Simulation summary

LiCa3Fe2N3 (Cccm)
functional: r²SCAN
heat of formation: -0.7 eV atom⁻¹

Cs2PbMo2O8 (P-3m1)
functional: r²SCAN
heat of formation: -2.1 eV atom⁻¹

Ba-Rh-Bi compound BaRh$_{2}$Bi$_{2}$ (I4/mmm, #139)
functional: r2SCAN+rVV10
heat of formation: -0.5 eV atom⁻¹

Ba-Mg-Ag compound BaMg$_{2}$Ag$_{2}$ (I4/mmm, #139)
functional: GGA-PBE
heat of formation: -0.2 eV atom⁻¹

Ir-In compound IrIn$_{4}$ (Im$\bar{3}$m, #229)
functional: r²SCAN
heat of formation: -0.1 eV atom⁻¹

ordered Na$_{0.5}$Li$_{0.5}$SrF$_{3}$ (Fm$\bar{3}$m, #225)
functional: r²SCAN
heat of formation: -3.6 eV atom⁻¹

KCuH$_{2}$ (potassium copper hydride) (I$\bar{4}$2d, #122)
functional: r²SCAN
heat of formation: -0.2 eV atom⁻¹

YCuGe (yttrium copper germanide) (P$\bar{6}$m2, #187)
functional: r²SCAN
heat of formation: -0.7 eV atom⁻¹

Na4SrSI4 (I4/mmm)
functional: r²SCAN
heat of formation: -1.6 eV atom⁻¹

ordered W$_{0.5}$Mo$_{0.5}$F$_{3}$ (P4/mmm, #123)
functional: r2SCAN+U
heat of formation: -2.6 eV atom⁻¹

NaCa$_{2}$Ru$_{3}$O$_{9}$ (sodium calcium ruthenium oxide) (P$\bar{3}$c1, #165)
functional: r²SCAN
heat of formation: -1.8 eV atom⁻¹

F$_{4}$N$_{2}$S$_{4}$ (C2/m, #12)
functional: r2SCAN+D4
heat of formation: -0.4 eV atom⁻¹